Calculations on an O atom (bonded to 2 Al at 1.71 to 1.76 Å with an angle of 128°; 3.6 Å from the defect's centre; 3.6 Å into the amorphous Al2O3 from the other interface) at an O vacancy (charge -2; 4.4 Å into the amorphous Al2O3 from the interface) in a stack of amorphous SiO2 capped with amorphous Al2O3 with hybrid DFT (HSE06) (remark: one small model of the interface; includes a wider rearrangement of the stack) yield a ground-state IAO charge of O of -0.95 e.

With hybrid DFT (HSE06), we obtain for an O atom (bonded to 2 Hf at 1.95 to 1.97 Å with an angle of 112°; 4.5 Å from the defect's centre; 0.3 Å into the monoclinic HfO2 from the interface) at interstitial H (charge -1; 4.1 Å into the amorphous SiO2 from the interface) in a stack of interface model of monoclinic HfO2(001) on a-SiO2 (remark: one small model of the interface) a ground-state IAO charge of O of -0.73 e.

With hybrid DFT (HSE06), we obtain for an O atom (bonded to 1 Si at 1.60 Å and 1 Hf at 2.00 Å with an angle of 127°; 2.9 Å from the defect's centre; 1.2 Å into the amorphous SiO2 from the interface) at an O vacancy with added N (charge -1; 0.8 Å into the orthorhombic Hf0.5Zr0.5O2 from the interface) in a stack of o-phase Hf0.5Zr0.5O2(100) on an amorphous SiO2 layer (remark: one small model of the interface; the alloy is an ordered stand-in) a ground-state IAO charge of O of -0.86 e.

Calculations on an O atom (bonded to 3 Zn at 1.88 to 2.00 Å and 1 Sn at 2.24 Å; bonded to the added Sn; 6.1 Å into the amorphous InGaZn4O7 from the other interface) at Sn on Zn's site with added H (charge +1; 6.2 Å into the amorphous InGaZn4O7 from the interface) in a stack of amorphous Al2O3 on amorphous InGaZn4O7 with hybrid DFT (HSE06) (remark: one small model of the interface; includes a wider rearrangement of the stack) yield a ground-state IAO charge of O of -1.25 e.

Calculations on an O atom (bonded to 2 Si at 1.60 to 1.62 Å with an angle of 131°; 5.0 Å from the defect's centre; 2.5 Å into the amorphous SiO2 from the SiO2/Hf0.5Zr0.5O2 interface nearest the channel's lower face) at an O vacancy (charge +2; 0.9 Å into the amorphous Hf0.5Zr0.5O2 from the SiO2/Hf0.5Zr0.5O2 interface nearest the channel's lower face) in a stack of Hf0.5Zr0.5O2/SiO2 on Si(001) with hybrid DFT (HSE06) (remark: one small model of the interface; includes a wider rearrangement of the stack; atoms move off their sites) yield a ground-state IAO charge of O of -0.94 e.

Calculations on an O atom (bonded to 2 Zr at 1.94 to 1.96 Å with an angle of 164°; 2.5 Å from the defect's centre; 3.3 Å into the amorphous ZrO2 from the interface) at an O vacancy (charge +1; spin moment 1 μB; 5.7 Å into the amorphous ZrO2 from the interface) in a stack of amorphous Al2O3 capped with amorphous ZrO2 with hybrid DFT (HSE06) (remark: one small model of the interface) yield a ground-state IAO charge of O of -0.73 e.

With hybrid DFT (HSE06), we obtain for an O atom (bonded to 1 H at 0.96 Å, 1 Si at 1.67 Å and 1 Zr at 2.28 Å; bonded to the added H; 1.6 Å into the amorphous SiO2 from the interface) at interstitial H (charge +1; 2.0 Å into the amorphous SiO2 from the interface) in a stack of amorphous SiO2 capped with amorphous ZrO2 (remark: one small model of the interface) a ground-state IAO charge of O of -0.79 e.